DFT results

Q: What does r2SCAN meta-GGA give for an O atom (bonded to 3 Ga; 2.92 Å from the defect) at an O vacancy with one H 2.9 Å away (charge -1; as H on metal; the missing O was bonded to 3 Ga; the metals nearest to the vacant site are Ga at 1.3 Å, Ga at 1.6 Å, Ga at 2.6 Å, Ga at 3.5 Å and Ga at 3.5 Å) in amorphous Ga2O3 (a-Ga2O3) (remark: such values missed their lab check; a learned potential made the glass; metals trap two of the electrons)?
A: The NQCC C_Q for ¹⁷O is 6.54 MHz and the quadrupolar asymmetry parameter ηQ is 0.19.

Task: estimate the r²SCAN with semicore states result for an O atom (bonded to 4 Ga at 1.96 to 2.15 Å) in a-Ga-Zn-O (cation ratio Ga:Zn = 5:1) (melt-quench model no. 3, without defects) (remark: such values missed their lab check; a learned potential made the glass).
Answer: NQCC C_Q for ¹⁷O 1.87 MHz

Q: What does r²SCAN with semicore states give for an O atom (bonded to 3 In at 2.04 to 2.10 Å) in a-In-Zn-O (cation ratio In:Zn = 1:2) (melt-quench model no. 5, without defects) (remark: such values missed their lab check; a learned potential made the glass; the sign means little, as η is near 1)?
A: The NQCC C_Q for ¹⁷O is 4.23 MHz.

Task: estimate the HSE06 on r²SCAN geometries result for an O atom (bonded to 2 In and 2 Zn; 2.40 Å from the defect) at an O vacancy holding one H (charge +1; as H on metal; the missing O was bonded to 1 Ga and 3 Zn; nearest metals Ga at 1.7 Å, Zn at 2.0 Å, Zn at 2.1 Å, Zn at 2.6 Å and Zn at 3.4 Å) in a-InGaZnO (In:Ga:Zn = 1:3:6) (remark: such values missed their lab check; a learned potential made the glass).
Answer: NQCC C_Q for ¹⁷O 1.50 MHz